Computed values

Formula	System	Theory	Remark	Result
Al-doped wurtzite Zn$_{0.67}$Mg$_{0.33}$O with Al on 12.5% of cation sites and charge-compensating vacancies on 6.25% of cation sites	stress-free, one quasi-random Zn23Mg16Al6O48 cell	DFT-PBEsol	not checked against measurements	longitudinal wave velocity along the c axis at constant electric displacement 6.51 km/s
zinc oxide (ZnO)	point defect Sb$_{Zn}$, charge +2, spin 1/2, about C3v symmetry, nucleus: Zn with 4 O at 1.93 to 2.08 Å, 3.35 Å from the atom with the most spin, mean of 6 alike	DD-PBE0 on HSE06 geometries	this charge is never the stable one; the isotropic part lacks core polarization	⁶⁷Zn isotropic hyperfine interaction A$_{iso}$ 2.24 MHz; ⁶⁷Zn anisotropic hyperfine constant b (A∥ = a + 2b) 0.38 MHz
Al$_{2}$O$_{3}$ in non-crystalline form	reaction Al-O + H2O → Al-OH + H-O of one molecule with one Al-O bond, at one 1.79 Å bond picked as typical, with the attacked Al bonded to 4 O, and the leaving O to 3 Al at angles of 125° and 134° to the bond	r2SCAN+rVV10	a learned potential made the glass; other bonds change too; the attacked bond doesn't fully break	ZPE correction to the barrier measured from the separated reactants (free gas and empty glass) 0.14 eV; change in zero-point energy on reaction (from the free molecule and the empty glass) 0.15 eV
P at the Σ11 (113) symmetric tilt boundary about [1-10] in fcc Cu	substituting for Cu, 1.18 solute atoms per nm²	DFT (r2SCAN)	-	shortest phosphorus-copper distance 2.34 Å; Q$_{Bader}$ of solute P -0.55 e; normal expansion relative to the clean grain boundary 0.01 Å